First-principles data

Crystal, Space group, Method, Result
Sc2PdGa3, "Fmmm, no. 69", r2SCAN meta-GGA, Vzz(Pd) 9.36 ×10²¹ V/m²; EFG asymmetry parameter η at the Pd site 0.06; absolute value of the nuclear quadrupole coupling constant of palladium 149 MHz; highest NQR transition frequency for Pd 44.8 MHz
CrMnFeGa, "I-4m2, no. 119", r2SCAN meta-GGA, Vzz(Cr) -1.42 ×10²¹ V/m²; EFG asymmetry parameter η at the Cr site 0.00; absolute value of the nuclear quadrupole coupling constant of chromium 5.15 MHz; highest NQR transition frequency for Cr 2.57 MHz; Vzz(Mn) 0.93 ×10²¹ V/m²; EFG asymmetry parameter η at the Mn site 0.00
Hf2RhZn, "P4/mmm, no. 123", r2SCAN meta-GGA, optical reflectivity R at 450 nm 44 %; optical reflectivity R at 550 nm 53 %; optical reflectivity R at 633 nm 53 %; optical reflectivity R at 650 nm 53 %
Sr3Zn8In3, "Immm, no. 71", r2SCAN meta-GGA, E_form -0.29 eV per atom
RbCoNp2S4, "Cmcm, no. 63", r2SCAN meta-GGA, average atomic basin volume of rubidium from Bader analysis 26.0 Å³; average atomic basin volume of cobalt from Bader analysis 13.4 Å³; average atomic basin volume of neptunium from Bader analysis 21.1 Å³; average atomic basin volume of sulfur from Bader analysis 28.6 Å³
K2MgBr2Cl2, I4/mmm, r²SCAN+rVV10, convex hull distance ΔE_hull 0.0 meV atom⁻¹; crystal binding energy relative to isolated atoms 3.42 eV per atom; density 2.80 g/cm³
Y2Te5O13, "P-1, no. 2", HSE06 hybrid DFT, calculated bandgap 4.21 eV
Sr2PtHfO6, "P21/c, no. 14", r2SCAN meta-GGA, dNN(Pt–O) 2.01 Å; dNN(Hf–O) 2.06 Å; dNN(Sr–O) 2.55 Å
Ti3Cr2Ge3, P63/mcm, r2SCAN meta-GGA, density 6.40 g/cm³
CoNiPt2, "P4/mmm, no. 123", r2SCAN meta-GGA, cell volume per atom 13.2 Å³/atom
NiRh12Ir3, "P4/mmm, no. 123", r2SCAN meta-GGA, magnitude of the Ni spin magnetic moment with spin-orbit coupling 0.91 Bohr magnetons; net spin magnetic moment including spin–orbit interaction 2.19 μB per formula unit
Cu2AgZn, Cmcm, r2SCAN meta-GGA, avg. Bader charge (Cu) -0.01 e; avg. Bader charge (Ag) -0.26 e; avg. Bader charge (Zn) 0.28 e
La3BeScS7, "P63, no. 173", r2SCAN meta-GGA, hole eff. mass (ab plane) 1.2 m_e; mh* (∥ c) 0.91 m_e
(NH4)4(CO3)(HCO3)2·H2O, Fmm2, r²SCAN+rVV10 shifted to the HSE06 gap, direct absorption onset at α = 1 μm⁻¹ 7.59 eV; calculated offset of the absorption onset above the band gap 0.88 eV; direct absorption onset at α = 10 μm⁻¹ 8.38 eV; 589 nm absorption coefficient due to k-conserving transitions 0.00 per μm; ideal PCE at 0.5 μm absorber thickness (direct transitions only) 0.0 %
SrMo3(BO3)4, "P1, no. 1", r²SCAN+U, convex hull distance ΔE_hull 53 meV atom⁻¹; density 4.53 g/cm³
Ca2ScSbO6, C2/m, r²SCAN shifted to the HSE06 gap, nb(589 nm) 1.91; refractive index at 589 nm nearly normal to the bc plane 1.92; refractive index n for 589 nm light polarised at 3° to the c axis 1.93